Computed values

r2SCAN+rVV10 gives the (10-10) surface plane of VFeSb (P6_3/mmc, #194) (11.3 Å film) a mean density of states in a window of roughly ±0.2 eV centred on E_F of 0.840 states/eV per atom, an electron spin polarization in an energy window around E_F of -0.36 % and a largest local spin magnetic moment μ_spin of 3.179 μB.
HSEsol gives the (110) surface plane of CoPtNi2 (P4mm, #99) (5.5 Å film) a calculated E_g of 0.0 eV.
rev-vdW-DF2 gives neutral Al_Cu (site 2 of 2) in Ti2RhPtCu2Al2 (P-4m2, #115) (32-atom cell, from the pure elements) (remark: doubtful: it includes the strain energy of another functional's geometry) a formation energy of -0.1 eV.
DFT-PBEsol gives the (001) surface of pyrite-type FeTe2 (Pa-3) (9.3 Å film) an E_vac − E_CBM of 4.4 eV.
r2SCAN+D3(BJ) gives a 2D sheet of Pt3SeS5 (Cm, #8) (1 layer) a m_h* (harmonic average over directions) of 1.381 m_e.
HISS+SOC predicts that the (100) surface of ZrIrSi (Pnma) (9.8 Å film) has a vacuum work function of 5.0 eV.
r2SCAN-L predicts that YZn4Ga2 (Cmmm, #65) (remark: doubtful: it includes the strain energy of another functional's geometry) has an enthalpy of formation of -0.3 eV/atom.
r2SCAN+rVV10 predicts that PtNb2S6 (C2/m, #12) (remark: doubtful: it includes the strain energy of another functional's geometry) has an enthalpy of formation of -1.0 eV/atom.
r2SCAN+rVV10 predicts that Si substituting for P in LaCrP2O8 (P-3) (1 in 6) has a total magnetic moment per cell of 8 μB and a largest local spin magnetic moment μ_spin of 2.282 μB.
DFT-PBEsol predicts that the (010) surface plane of K3BiO4 (P-1, #2) (12.3 Å film) has a surface formation energy of 0.5 J/m2.
DFT-HSE06 predicts that the (10-11) surface of Ir3Rh3Pt (R-3) (11.2 Å film) has a mean density of states in a window of roughly ±0.2 eV centred on E_F of 0.906 states/eV per atom.
PET-OMat-S (machine-learned potential) predicts that Li6Ce2BiAs3 (Cm, #8) has an average volume per atom of 20 Å³/atom.